Computed values

Calculations on NbPdRbS3 (Cmcm) with r2SCAN yield a ΔH_f of -1.03 eV atom⁻¹.

Calculations on Li2HgSnSe4 (I-42m) with HSE06 yield a net magnetization of 0.00 μ_B/atom.

Calculations on CsRbBr5Cl (Pmn21) with r²SCAN+rVV10 yield a ρ_calc of 3.90 g/cm^3, a decomposition energy ΔE_d (compound minus competing phases) of 1 meV per atom and a cohesion energy of 2.44 eV atom⁻¹.

Calculations on florenskyite (FeTiP) with r2SCAN yield a ρ_calc of 5.93 g/cm^3, a decomposition energy ΔE_d (compound minus competing phases) of -80 meV per atom, a cohesion energy of 5.23 eV atom⁻¹ and a DOS at E_F of 0.58 per eV per atom.

With r2SCAN, we obtain for Hf3NaHF12 (C2/c) a ρ_calc of 7.13 g/cm^3 and a cohesion energy of 5.51 eV atom⁻¹.

With r²SCAN+rVV10, for the best-conducting or the mean polarisation, we obtain for dizirconium silicide (I4/mcm) a lowest plasmon energy (best-conducting or mean polarization) of 17.69 eV.

Calculations on HfTi2O3 (P-62m) with PET-OMAD yield a MLIP-predicted thermal pressure coefficient αK_T at 300 K of 4.29 MPa/K.

Calculations on Ru3UC (Pm-3m) with PBEsol yield a maximum local magnetic moment of 1.16 Bohr magnetons, a μ_0M_s of 0.17 T, an absolute value of the spin polarization at E_F of 65 % and an energy advantage of parallel spin alignment over the best alternative arrangement of 5 meV per magnetic atom.